The Sr$_{\mathrm{Ga}}$ defect in wurtzite GaN (charge +1, spin 1, about Cs symmetry, nucleus: Ga with 4 N at 1.91 to 1.99 Å, 1.99 Å from the atom with the most spin, mean of 2 alike) was studied in PBEsol on HSE06 geometries, where its ⁶⁹Ga quadrupolar coupling constant C$_{Q}$ equals 18.3 MHz and its Voronoi spin population of the atom equals -0.001 electrons.
Within r²SCAN on HSE06 geometries, Ti$_{\mathrm{Ga}}$-F$_{\mathrm{O}}$ in β-Ga$_{2}$O$_{3}$ (charge +1, spin 1/2, on the O site with 3 Ga at a mean 1.91 Å and the Ga site with 6 O at a mean 2.00 Å, about C1 symmetry, nucleus: Ga with 5 O at 1.91 to 2.00 Å, 3.25 Å from the atom with the most spin) is found to have a ⁶⁹Ga quadrupolar coupling constant C$_{Q}$ of 28.5 MHz and a Voronoi spin population of the atom of 0.004 electrons.